{"compound": "TiV3O8", "space_group": "Pm", "system": "neutral O vacancy (site 4 of 8), 24-atom cell", "method": "DFT (PBEsol)", "density of states within about 0.4 eV of the Fermi level [states/eV per atom]": 0.392, "spin polarisation near the Fermi level [%]": 56.20, "net spin moment of the cell [μB]": 7.991, "largest spin moment on one atom [μB]": 1.136}
{"compound": "hexagonal Mg4In3", "space_group": "P63/m", "system": "(0001) face, d_slab = 7.9 Å", "method": "hybrid DFT (HSE06)", "computed band gap [eV]": 0.00}
{"compound": "trigonal Ga5AlAs4Sb2", "space_group": "P3m1", "system": "Bi_{Sb} (next to 4 Ga), 1 in every 8 substituted", "method": "r²SCAN+D3(BJ)-ATM+SOC", "remark": "doubtful: it includes the strain energy of another functional's geometry", "substitution energy [eV]": 0.68}
{"compound": "rhombohedral AgInSe2", "space_group": "R3m", "system": "(11-20) face, d_slab = 8.6 Å", "method": "MACE-MPA-0 (machine-learned potential)", "surface energy [J/m²]": 0.18}
{"compound": "orthorhombic VCr", "space_group": "Imma", "system": "(001) face, d_slab = 8.3 Å", "method": "DFT (r2SCAN)", "surface energy [J/m²]": 3.08}
{"compound": "Mg14Ge5O24", "space_group": "Pbam", "system": "neutral Mg vacancy (site 6 of 6), 86-atom cell", "method": "vdW-DF", "computed widest gap near the Fermi level [eV]": 3.540, "computed gap between filled and empty levels [eV]": 0.051}
{"compound": "monoclinic Ag2Nb2SeS5", "space_group": "Cm", "method": "DFT (r2SCAN)", "volume [Å³ per atom]": 19.0}
{"compound": "tetragonal Y5NiSe4", "space_group": "I4/m", "system": "C_{Se}, 1 in every 12 substituted", "method": "DFT (r2SCAN)", "density of states within about 0.4 eV of the Fermi level [states/eV per atom]": 0.593}